We ran ωB97X-D3(BJ) (ωB97X-V for some structures) on the reactant complex (RC) of the protolysis RuO(OH)F3(g) + H2O(g) → RuO(OH)2F2(g) + HF(g) (singlet spin state) and found that its entropy relative to the separated reactants at 298 K and 1 bar is -141.5 J/(mol K).
We ran DFT (r2SCAN) on a free-standing (10-10) slab, 1.13 nm thick, of VSi2 (space group P6_222) (atomic layers: 17, termination: Si on both faces, as-cut spacing to next Si layer: 0.64 Å) (remark: magnetic here, unlike the bulk, perhaps spuriously; functionals differ widely on its moments) and found that its max. site magnetic moment is 0.45 μB, its lowest site magnetic moment (largest moment taken as positive) is -0.02 μB and its net magnetic moment per 26-atom cell (sum of atomic moments) is 2.36 μB.
When the band of the Mo-O stretch of O bonded to Mo (one mode per cell) at the reacting site after the step MoO2Cl* → MoO2* + Cl* (earlier: MoO2Cl2 dissociates at its bond to Cl) on clean Ge(100)-p(2×2) with buckled dimers (cell area 1.3 nm²) is calculated with rev-vdW-DF2 (remark: the product may have lower forms), the avg. bond length (stretching bonds) is 1.707 angstrom.
We ran HISS on a complex of H in an interstitial position and substitutional In on the Hf site (H_i–In_Hf) in m-HfO2 (spin-polarized, total moment 1 μB at charge state -1 and 0 μB at charge state -2, not the lowest-energy structure but a metastable one at charge state -1) (remark: one charge is never the lowest (negative U); the pair isn't bound at some charges; the host also self-traps holes; such values missed their lab check) and found that its photon energy of vertical emission on hole capture at charge -2, if radiative is 1.62 eV and its optical ionization energy (vertical) for hole detrapping from charge -1 is 5.80 eV.
We ran transition-state theory on r2SCAN+rVV10 on the reaction O-As(NMe2)2* + H2O → O-As(NMe2)(OH)* + HNMe2 (co-reactant's ligand exchange; following O-H* + As(NMe2)3 → O-As(NMe2)2* + HNMe2; the grafted As is bonded to one O of the surface) on SiO2(101) (α-cristobalite, 4.9 single silanols/nm²) (1.63 nm² supercell) (remark: this method missed its lab check on barriers) and found that its log10 surface reaction rate constant (s⁻¹, from the adsorbed state, 300 °C) is 3.6 and its log10 surface reaction rate constant (s⁻¹, from the adsorbed state, 400 °C) is 4.9.
We ran TASK on r2SCAN geometries on Nb-doped cubic SrTiO3 (Pm-3m) with 3.7% of the Ti sites substituted (6.2×10²⁰ cm⁻³) (regularly spaced neutral dopants, constrained to the pristine r2SCAN cell, no SO coupling) (remark: not checked against measurements; forms that distort the whole host were lower) and found that its Fermi energy above the conduction band edge for jellium doping of the pure host to the same electron density is 0.103 eV.
When GeTe (space group R3m) (polar rhombohedral phase, resolved shear on (10-11) in [-12-10], other stresses zero) is calculated with DFT (r2SCAN), the length of the most stretched Ge–Te bond at 5.2% shear strain is 2.861 angstrom and the length of the most stretched Ge–Te bond at 5.7% shear strain is 2.900 angstrom.
When the reactant complex of the gas-phase ligand exchange Rh(hfac)(CO)2 + BH3 → RhH(CO)2 + BH2OC(CF3)(CHC(CF3)(O)) (singlet; hfac: hexafluoroacetylacetonate) is calculated with r2SCAN-D4//ωB97X-D3(BJ) (remark: not checked against measurements), the ΔH(298 K) relative to separated reactants is -49.7 kJ mol⁻¹.
When a C atom (in C4H12N2Ti; bonded to 3 H and N; C-N 1.46 Å; one of 3 alike) of the adsorbed product of the step Ti(NMe2)3* → Ti(NMe2)2* + NMe2* (earlier: Ti(NMe2)4 dissociates at its bond to NMe2) on bare Mo(110) surface (0.89 nm⁻² coverage) is calculated with PBEsol ΔSCF on r2SCAN+rVV10 geometries (remark: its lab check passed, but had no case like this; the product may have lower forms), the C 1s binding energy (referenced to the Fermi level, calibrated to one measured line) is 285.45 eV.
We ran G0W0@ωB97X-D3(BJ)//ωB97X-D3(BJ) on gaseous InMe2I (name: iododimethylindium) (remark: not checked against measurements) and found that its binding energy of occupied level 2 counted down from the HOMO, degenerate levels counted once is 9.4 eV, its binding energy of occupied level 3 counted down from the HOMO, degenerate levels counted once is 9.9 eV, its binding energy of occupied level 4 counted down from the HOMO, degenerate levels counted once is 10.3 eV, its binding energy of occupied level 5 counted down from the HOMO, degenerate levels counted once is 13.4 eV, its binding energy of occupied level 6 counted down from the HOMO, degenerate levels counted once is 14.3 eV and its binding energy of occupied level 7 counted down from the HOMO, degenerate levels counted once is 20.2 eV.
When an O vacancy (charge 0; 1.7 Å into the amorphous Al2O3 from the interface at the N face (000-1) of Al0.25Ga0.75N; nearest its centre are H at 0.4 Å, Al at 1.9 Å and Al at 2.0 Å) in a stack of Al2O3 on Al0.25Ga0.75N(0001) is calculated with PBEsol on HSE06 geometries (remark: atoms' shifts narrowly missed their lab check; one small model of the interface; the glass has partly ordered; atoms move off their sites; a bond of the stack has broken), the defect-induced initial-state Al 2p core-level shift for one atom 1.9 Å from the defect center is 0.54 eV, the defect-induced initial-state Al 2p core-level shift for one atom 2.0 Å from the defect center is 0.46 eV, the defect-induced initial-state O 1s core-level shift for one atom 2.3 Å from the defect center is 0.75 eV, the defect-induced initial-state Al 2p core-level shift for one atom 2.4 Å from the defect center is 0.12 eV, the defect-induced initial-state O 1s core-level shift for one atom 2.4 Å from the defect center is 0.85 eV and the defect-induced initial-state O 1s core-level shift for one atom 2.7 Å from the defect center is 0.35 eV.
When the W/o-Hf0.5Zr0.5O2/W stack in short circuit ((001)-oriented Pca2_1 film, (110)-oriented metal) (8 cation planes thick, ordered alloy, bcc W strained to fit the film, single domain, polarization counted from cubic fluorite, with Ge in place of all the outermost cations at its top interface) is calculated with RPBE on r2SCAN+rVV10 geometries (remark: not checked against measurements; an interface reacted; such voltages were far off in lab checks, mostly with the wrong sign), the top-minus-bottom electron barrier asymmetry at D = 0, expressed as a voltage is 0.29 V.
We ran PBE0-D3(BJ) on r2SCAN+rVV10 geometries on one N2 molecule in a-Y2O3 (remark: not checked against measurements; a learned potential made the glass; in some cells counted from a lower form of the glass) and found that its E_sol (most stable site, vs. free gas, < 0 if bound, median of 5 cells) is 0.62 eV.
We ran harmonic transition-state theory on RPBE//rev-vdW-DF2 on the reaction cyclo[CH2CH2CH2CH2CH2]* → cyclo[CH2CH2CH2CH2CH]* + H* on Co/Si-terminated CoSi2(110) (remark: the reactant is unbound in this method, so this means little) and found that its log10 of the forward rate coefficient in s⁻¹ at 200 °C is 0.5, its log10 of the forward rate coefficient in s⁻¹ at 300 °C is 2.5 and its log10 of the forward rate coefficient in s⁻¹ at 400 °C is 3.9.
We ran ωB97X-D3(BJ) on the gas-phase protolysis Ru(CH3)Cp(CO)2 + CH3OH → Ru(CH3O)(CH3)(CO)2 + CpH and found that its Ru–C bond distance (reacting bond, first reactant) is 2.25 angstrom, its Mayer bond order (MBO) of the reactive Ru–C bond in the first reactant is 1.84, its Hirshfeld stockholder charge of the first reactant's ruthenium atom is 0.33 e, its reacting H-O bond distance in reactant 2 is 0.96 angstrom and its Mayer bond order of the reacting H-O bond in the second reactant is 0.98.
We ran RPBE//rev-vdW-DF2 on an adlayer of CN on Al/Ru-terminated RuAl(110) (1.01 nm² cell) (remark: not checked against measurements; at best metastable in rev-vdW-DF2; a forced packing, past saturation) and found that its coverage-dependent average formation energy per adsorbate, θ = 13.8 nm⁻², relative to CH4, NH3 and H2 in the gas phase is 4.01 eV.
When an O atom (bonded to 4 In; 3.92 Å from the defect) at an O vacancy holding one H (charge +1; as H on metal; the missing O was bonded to 3 In; nearest metals In at 2.1 Å, In at 2.2 Å, In at 2.9 Å, In at 3.7 Å and In at 3.7 Å) in In-Ga-Zn oxide (amorphous, 4:1:1 metal atomic ratio) is calculated with DFT (r2SCAN) (remark: such values missed their lab check; a learned potential made the glass), the ¹⁷O quadrupolar coupling constant C_Q is 4.46 MHz and the asymmetry parameter of the nuclear quadrupole interaction is 0.57.
When gaseous Pt(CO)3(SMe2) (name: tricarbonyl(dimethyl sulfide)platinum) is calculated with ωB97M-V//ωB97X-D3(BJ) (remark: not checked against measurements), the IP_vert is 7.99 eV, the adiabatic IP is 7.33 eV, the EA_ad (anion is a loosely bound fragment complex) is 0.94 eV and the vertical detachment energy of the anion (weakly bound fragments) is 1.47 eV.
We ran r2SCAN-D4//ωB97X-D3(BJ) on the gas-phase reaction between TiI4 and GeH2 yielding the insertion product Ti(GeH2I)I3 (remark: the same calculation in ωB97M-V missed its lab check on activation energies) and found that its ΔHTS (298 K, singlet, step 2 of 2, vs. separated reactants) is -120.2 kJ mol⁻¹.
We ran HISS on substitutional Sn on the Hf site (SnHf) in HfSiO4 (space group I4_1/amd) (spin-polarized, total moment 1 μB at charge state +1 and 0 μB at charge state 0) (remark: such values missed their lab check) and found that its effective harmonic phonon energy of the q = +1 potential energy curve in the +1/0 configuration coordinate diagram is 31 meV, its E_rel (q = 0, from the q = +1 geometry) is 1.74 eV, its mean number of phonons emitted (Huang–Rhys factor) on relaxing in charge state 0 from the charge +1 geometry is 47, its effective harmonic phonon energy of the q = 0 potential energy curve in the +1/0 configuration coordinate diagram is 33 meV and its photoluminescence linewidth at 0 K for recombination of a conduction-band electron with the defect in charge state +1 is 0.62 eV.
When the reactant complex of the gas-phase abstraction SiH3N(CH3)2 + Br → SiH2N(CH3)2 + HBr (doublet) is calculated with ωB97X-D3(BJ), the entropy relative to the separated reactants at 298 K and 1 bar is -121.1 J/(mol K), the length of the additional N-Br bond between the two reactants is 2.52 angstrom, the N-Br Mayer bond order (extra bond between the reactants) is 0.40, the Hirshfeld charge of the first reactant fragment is 0.22 e and the sum of atomic spin populations over the first reactant is 0.40.
We ran binary-encounter-Bethe (BEB) theory on G0W0 levels//ωB97X-D3(BJ) on gaseous GeMe2(OMe) (name: methoxodimethylgermanium) (remark: this method missed its lab check) and found that its σ_max (total electron-impact ionization) is 15.1 Å².
When substitutional As on the Ga site near the interface of Al2O3 on In0.5Ga0.5As(110) (5.0 Å toward the In0.5Ga0.5As interior from interface 2, at the lower (110) face of In0.5Ga0.5As against Al2O3, 4 As neighbour shell) is calculated with DFT (r2SCAN) (remark: one site in one model; one charge is only metastable; the same calculation in HSE06 missed its lab check), the thermodynamic charge-state transition energy (+2/+1) from the valence band top of In0.5Ga0.5As is -0.14 eV.
When P bound to the Al vacancy in Mo3Al (space group Pm-3n) (phosphorus absorbed from gaseous P2 at a site bordered by 12 Mo, counting the cost of creating the vacancy by moving one Al to its elemental phase) is calculated with RPBE on rescaled r2SCAN geometries (remark: not checked against measurements), the dissolution energy neglecting zero-point vibrations is -0.45 eV and the heat of solution with the ZPE correction calculated in r2SCAN is -0.43 eV.
When a Ga atom (bonded to 4 O; 1.84 Å from the defect) at an O vacancy (charge +2; the missing O was bonded to 1 Ga and 3 Zn; nearest metals Ga at 1.8 Å, Zn at 2.0 Å, Zn at 2.3 Å, Zn at 2.5 Å and Ga at 2.9 Å) in In-Ga-Zn oxide (amorphous, 1:1:4 metal atomic ratio) is calculated with HSE06 on r2SCAN geometries (remark: such values missed their lab check; a learned potential made the glass), the ⁷¹Ga quadrupole coupling C_Q (eQV_zz/h) is -23.9 MHz.
When monolayer puckered SnS (free-standing) containing Se_S is calculated with dielectric-dependent range-separated hybrid r2SCAN (remark: the defect holds the carrier little better than the perfect sheet does; one charge is never the lowest in HSE06 (negative U); an unsure charge correction; such values missed their lab check), the double donor level (2+/+) above Ev is 0.34 eV, the double donor level (2+/+) below Ec is 2.75 eV and the position of the +2/+1 defect transition level relative to E_vac is -5.33 eV.
We ran r2SCAN+rVV10 on polar orthorhombic (Pca21) Hf0.25Zr0.75O2 with Mg on 3.12% of the cation sites and compensating vacancies on 1.56% of the O sites (stress-free, one quasi-random Zr24Hf7MgO63 cell, single domain, axis 1 the long one and 3 along the polarization as counted from fluorite) and found that its e33^clamped-ion is 0.61 C/m², its e33^int is -2.03 C/m² and its clamped-ion C33 is 425 GPa.
When substitutional Hg on the Mg site (HgMg) in periclase (MgO) (spin-polarized, total moment 2 μB at charge state +2 and 1 μB at charge state +1) is calculated with HISS + one-dimensional multiphonon theory with HSE06 coupling (remark: other routes probably dominate; depends on where the coupling is taken; such values missed their lab check badly, and real capture can be far faster), the σp (direct multiphonon, 300 K, q = +1) is 2.9e-21 cm².
When a Ga atom (bonded to 4 O; 3.23 Å from the defect) at an O vacancy holding one H (charge -1; as H on metal; the missing O was bonded to 3 In and 1 Zn; nearest metals In at 1.8 Å, In at 2.1 Å, Zn at 2.2 Å, In at 2.3 Å and Ga at 3.2 Å) in In-Ga-Zn oxide (amorphous, 2:1:1 metal atomic ratio) is calculated with LAK on r2SCAN geometries (remark: such values missed their lab check; a learned potential made the glass; it may ionize in a larger cell; metals trap two of the electrons, and in HSE06 such forms are almost never as stable as charge +1), the ⁷¹Ga quadrupole coupling C_Q (eQV_zz/h) is 13.9 MHz.
When polar o-HfO2 with 12.5% of the cations replaced by La and 3.12% of the O sites left vacant as compensation (0% biaxial strain relative to the polar phase's (111) plane, lowest-energy orientation for this phase, one Hf28La4O62 SQS cell) is calculated with r2SCAN+rVV10, the average volume per cation is 34.52 Å3 and the mean of the two in-plane normal stresses (positive in tension) is 0.2 GPa.
We ran ωB97M-V//ωB97X-D3(BJ) on the vapor-phase conversion of Ru(CH2CHCHCH2)(CO)2 into RuH(CH2CHCHCH2)(OH)(CO)2 via H2O oxidative addition (remark: this method missed its lab check on transition metals' reaction enthalpies; a species has a lower, rearranged form) and found that its ΔH_rxn at 298 K is 6.1 kJ mol⁻¹, its ΔG_rxn (100 °C, 1 bar) is 61.4 kJ mol⁻¹, its ΔG_rxn (200 °C, 1 bar) is 76.1 kJ mol⁻¹, its ΔG_rxn (300 °C, 1 bar) is 90.5 kJ mol⁻¹ and its ΔG_rxn (400 °C, 1 bar) is 104.8 kJ mol⁻¹.
When interstitial H near the interface of Al2O3 on Ge(001) (4.6 Å into the amorphous Al2O3 from interface 1, the upper (001) face of Ge against Al2O3, bonded to 1 O at charge +1, bonded to 2 Al at charge -1) is calculated with hybrid DFT (HSE06) (remark: one site in one model), the net spin magnetic moment in charge state -1 is 0.00 μB, the shortest bond distance from the H atom, to a neighbouring Al, charge state -1 is 1.663 angstrom and the IAO atomic charge of H for the defect in charge state -1 is -0.27 e.